| formula | case | theory | remark | classical capture barrier from the configuration-coordinate curves (hole capture at charge +2) [eV] | Marcus capture barrier (hole capture at charge +2) [eV] |
|---|---|---|---|---|---|
| monoclinic hafnium oxide | carbon-for-oxygen substitution, O site with 3 Hf ligands, mean bond length 2.08 Å, net spin moment 1 μB when the charge is +3 and 0 μB when it is +2 | r2SCAN meta-GGA | it has rearranged away from the named sites; one charge is never the lowest (negative U); the spin is unsure; the host also self-traps holes; such barriers missed their lab check, and real ones can be far lower | 0.27 | 0.30 |